Calculated properties

Y$_2$Se$_3$ (space group Ia$\bar{3}$) by MACE-MPA-0 (machine-learned potential) -> B$_0$ 49 GPa